According to PBE, a sheet of SnGe4S7Se3 (remark: doubtful: it includes the strain energy of another functional's geometry) has an energy of mixing from Sn5S7Se3 and Ge5S7Se3 as such sheets of 12.52 meV/atom.